Calculated properties

an O vacancy near the interface of SiO2 on Si(111), 5.6 Å into the amorphous SiO2 from interface 2, at a site bonded to 2 Si by TASK (remark: one site in one model; one charge is only metastable; the same calculation in HSE06 missed its lab check) -> E(+2/+1) − EV, with EV of Si -0.45 eV, E(+2/0) − EV, with EV of Si -1.67 eV, E(+1/0) − EV, with EV of Si -2.89 eV